Simulation summary

Compound & Symmetry & System & Theory & Remark & Result \\
\hline
Bi3SbS8 & #8 & - & MACE-MPA-0 (machine-learned potential) & doubtful: it includes the strain energy of another functional's geometry & energy of formation -0.23 eV per atom \\
Mg2La8In & C2/m & (001) surface, 15.2 Å film & PBEsol & - & work function 3.11 eV \\
FeCo4Pt intermetallic & #191 & - & PBEsol+SOC & - & net moment 1.61 μB per atom \\
(11-20)-oriented Sr3SSe2 surface & #164 & 8.7 Å thick film & HISS & - & ionization potential 5.02 eV \\